Crystal  Symmetry  System  measured  Theory  Remark  Result
CsPbRhCl6  P312  -  -  HSE06 hybrid DFT  -  theoretical band gap 3.0 eV
Pd₂Mg₄Ba  No. 136  -  -  r2SCAN meta-GGA  -  permittivity at 633 nm (ε1) -9.2; permittivity at 633 nm (ε2) 13
Au₈AgCu₂  No. 65  -  -  r2SCAN meta-GGA  -  colour CIELAB (L*) 84; colour CIELAB (a*) 5; colour CIELAB (b*) 12; colour CIELAB (C*) 13
InScPbCl₆  No. 149  -  -  HSE06 hybrid DFT  -  theoretical band gap 3.8 eV
C₁₆H₆O₁₀Ti₂  No. 98  -  -  r2SCAN+rVV10  -  electron density of states mass 11 m_e; effective density of conduction states at 300 K 8.8e+20 per cm³; distance to the next conduction band 0.00 eV; hole density of states mass 18 m_e; effective density of valence states at 300 K 1.9e+21 per cm³; distance to the next valence band 0.00 eV
AgSeF₅  No. 62  -  -  r2SCAN + spin-orbit coupling  -  valence spin splitting 0.00 meV; valence spin splitting coefficient α 0.00 eV Å; conduction spin splitting 0.00 meV; conduction spin splitting coefficient α 0.00 eV Å
Rh₃CoV₂  No. 65  -  -  r2SCAN meta-GGA  -  colour CIELAB (L*) 86; colour CIELAB (a*) 1; colour CIELAB (b*) 0.00; colour CIELAB (C*) 1
Ir₃NbY₂  No. 194  -  -  r2SCAN meta-GGA  -  mean interband ε2 from 800 to 2500 nm 30
AuIrMg₂  No. 123  Mössbauer hyperfine parameters of 193Ir  -  r2SCAN meta-GGA  -  isomer shift against Ir metal (Ir) -0.50 mm/s
Ba2InO4  I4/mmm  -  -  r2SCAN meta-GGA  -  magnetisation 0.098 T; spin polarisation at Fermi level -100 %
Mo₂Hg₂TeO₉  No. 14  -  -  r2SCAN meta-GGA  -  mean Bader charge (Hg) 0.70 e; mean Bader charge (Mo) 2.78 e; mean Bader charge (Te) 2.44 e; mean Bader charge (O) -1.04 e
ThLiKTe₃  No. 63  -  -  HSE06 hybrid DFT  -  theoretical band gap 2.1 eV
Ta₂MnCa₂O₈  No. 15  -  -  r2SCAN+U  -  elastic constant (C46) 1.7 GPa
C13H17N3OS  P-1  -  -  r2SCAN+rVV10 shifted to the HSE06 gap  -  refractive index at long wavelengths 1.77; electronic permittivity 3.12; refractive index at 589 nm 1.81; birefringence at long wavelengths 0.345; birefringence at 589 nm 0.406; Abbe number 22
Pb8O5(AsO4)2  C2/m  -  -  HSE06 hybrid DFT  -  theoretical band gap 3.1 eV
Ga₇Ba₂Si  No. 115  -  -  r2SCAN meta-GGA  -  electrons per atom (filled shells, Ba 5p) 5.9; band centre from the Fermi level (filled shells, Ba 5p) -13.81 eV; electrons per atom (filled shells, Ga 4s) 1.1; band centre from the Fermi level (filled shells, Ga 4s) -6.51 eV; electrons per atom (filled shells, Ga 4p) 2.3; band centre from the Fermi level (filled shells, Ga 4p) -3.42 eV
BiCdSe2Br  C2/m  -  -  r2SCAN+rVV10  -  field gradient Vzz (Bi) -25.6 ×10²¹ V/m²; field gradient's asymmetry (Bi) 0.11; quadrupole coupling size (Bi) 261 MHz; highest NQR line (Bi) 43.5 MHz; field gradient Vzz (Br) -14.7 ×10²¹ V/m²; field gradient's asymmetry (Br) 0.20
Zn₄Au₃Mn  No. 139  -  -  r2SCAN meta-GGA  -  unscreened plasma energy of free electrons 7.20 eV; least unscreened plasma energy over polarisations 6.41 eV; lowest plasmon 11.48 eV; plasmonic quality −ε1/ε2 at 633 nm 0.29; sunlight absorbed by an opaque piece 31 %; daylight through a 10 nm film 22 %
Cs₂HF  No. 166  -  -  r2SCAN+rVV10  -  field gradient Vzz (Cs) -0.21 ×10²¹ V/m²; field gradient's asymmetry (Cs) 0.00; quadrupole coupling size (Cs) 0.017 MHz; highest NQR line (Cs) 0.004 MHz; field gradient Vzz (H) 0.013 ×10²¹ V/m²; field gradient's asymmetry (H) 0.00
Al₄NiFe₂  No. 139  -  -  r2SCAN meta-GGA  -  elastic constant (C11) 191 GPa; elastic constant (C12) 96.7 GPa; elastic constant (C13) 80.0 GPa; elastic constant (C33) 222 GPa; elastic constant (C44) 104 GPa; elastic constant (C66) 109 GPa
PrScSi  I4/mmm  -  -  r2SCAN meta-GGA  -  formation energy -0.7 eV/atom
dicalcium stannate  No. 74  -  Ca2SnO4 (Pbam): band gap 5.05 eV  HSE06 hybrid DFT  -  theoretical band gap 3.7 eV
RuLaBN  No. 129  -  -  r2SCAN meta-GGA  -  unscreened plasma energy of free electrons 4.70 eV; least unscreened plasma energy over polarisations 1.77 eV; lowest plasmon 13.01 eV; sunlight absorbed by an opaque piece 42 %; daylight through a 10 nm film 38 %; width of hyperbolic range 0.79 eV
Ag₃RuY₁₀  No. 194  -  -  r2SCAN meta-GGA  -  volume 27 Å³/atom
LaRb₅O₄  No. 59  -  -  r2SCAN+rVV10  -  nearest neighbours (La–O) 2.28 Å; nearest neighbours (Rb–O) 2.79 Å
HfSc₃Y  No. 2  -  -  r2SCAN meta-GGA  metallic, and in good metals electrons carry most of the heat  bulk over shear modulus 1.71; longitudinal sound speed 4.51 km/s; transverse sound speed 2.59 km/s; mean sound speed 2.87 km/s; Debye temperature 290 K; minimum lattice thermal conductivity 0.62 W/(m K)
ScMg3Pd2  Fd-3m  -  -  r2SCAN meta-GGA  -  mean Bader charge (Sc) 1.52 e; mean Bader charge (Mg) 1.39 e; mean Bader charge (Pd) -2.85 e
Cr₂ZrCP  No. 63  -  -  r2SCAN meta-GGA  -  permittivity at 633 nm (ε1) 0.28; permittivity at 633 nm (ε2) 21
Ru₂NbY  No. 225  -  -  r2SCAN meta-GGA  -  electrons per atom (filled shells, Y 4d) 2.2; band centre from the Fermi level (filled shells, Y 4d) -2.99 eV; electrons per atom (filled shells, Nb 4d) 3.9; band centre from the Fermi level (filled shells, Nb 4d) -2.86 eV; electrons per atom (filled shells, Ru 4d) 7.3; band centre from the Fermi level (filled shells, Ru 4d) -2.72 eV
Al₁₆Ni₃Y₄  No. 123  -  -  r2SCAN meta-GGA  -  plasma frequency 3.14 eV; rms Fermi velocity 5.24 ×10⁵ m/s; resistivity times mean free path 28.5 ×10⁻¹⁶ Ω m²; lowest plasma frequency 2.03 eV; highest plasma frequency 3.56 eV; resistivity times mean free path along best axis 22.7 ×10⁻¹⁶ Ω m²
Al₂CrV₈  No. 12  -  -  r2SCAN meta-GGA  -  volume 14 Å³/atom
CuRuTi₂  No. 123  -  -  r2SCAN meta-GGA  -  volume 14 Å³/atom